Calculated properties

We ran PET-MAD-S 1.6 (machine-learned potential) on Hf2WAg (space group No. 123) and found that its heat of formation is -0.03 eV/atom.